Computed values

[PET-MAD-S 1.6 (machine-learned potential)] Cs5Cl4I (P4/mmm, tetragonal): bulk modulus B = 11 GPa